Simulation summary

GdNiZn (P-62m), (11-21) surface, ending in NiZn over Gd
functional: r2SCAN
E_vac − E_F: 3.7 eV

IrSn2 (Fm-3m), (110)-oriented surface, top layer half a layer of IrSn2, then IrSn2
functional: r2SCAN
E_vac − E_F: 4.5 eV

Sr3CaIr2O9 (P21/c), (001)-oriented surface, top layer half a layer of Sr2Ca2, then O, O, O, O, O, O, Sr2Ir2, O, O and O
functional: r2SCAN
E_vac − E_F: 2.7 eV

InTe (Fm-3m), (100)-oriented surface, top layer InTe, then InTe
functional: r²SCAN+rVV10
E_vac − E_F: 4.5 eV

B19 MoRh (Pmma), (101)-oriented surface, top layer Mo, then Rh
functional: r2SCAN
E_vac − E_F: 4.4 eV

ScZr6In (P4/mmm), (101)-oriented surface, top layer half a layer of Zr, then ScZr
functional: r2SCAN
E_vac − E_F: 3.2 eV

Ca2Rh4ZnGa3 (P-4m2), (001) surface, ending in half a plane of Ca over Rh
functional: r2SCAN
E_vac − E_F: 3.0 eV

Cu4Ti7S16 (R3m), (0001)-oriented surface, top layer Cu, then 4 S, 3 Ti, 4 S, Cu and Ti
functional: r2SCAN
E_vac − E_F: 5.8 eV